When NbRuO₄ (space group No. 65) is calculated with PBEsol+SOC, the density of states within about 0.2 eV of the Fermi level is 0.677 states/eV per atom. We ran M06-SX on Bi2Te3-type indium(III) telluride and found that its density of states within about 0.2 eV of the Fermi level is 0.146 states/eV per atom. We ran DFT (r2SCAN) on Nb₆NiPt (space group No. 200) and found that its density of states within about 0.2 eV of the Fermi level is 1.100 states/eV per atom. When PtCuGa₂ (space group No. 119) is calculated with DFT (LDA), the density of states within about 0.2 eV of the Fermi level is 0.233 states/eV per atom and the mean Fermi velocity is 8.022 10⁵ m/s. We ran AM05+U+SOC on LaWO₄ (space group No. 65) (remark: doubtful: a missing or small moment may come from starting with too little spin, or none) and found that its density of states within about 0.2 eV of the Fermi level is 0.402 states/eV per atom. We ran rSCAN on CaZn₂Al₂ (space group No. 123) and found that its density of states within about 0.2 eV of the Fermi level is 0.263 states/eV per atom. We ran OFR2 on 1T-platinum diselenide (strained +0.75% in shear between [112̄0] and [0001]) and found that its density of states within about 0.2 eV of the Fermi level is 0.172 states/eV per atom and its mean Fermi velocity is 3.390 10⁵ m/s. We ran DFT-PBEsol on ordered W₀.₃₇₅Mo₀.₆₂₅ (space group No. 123) (remark: doubtful) and found that its density of states within about 0.2 eV of the Fermi level is 0.498 states/eV per atom.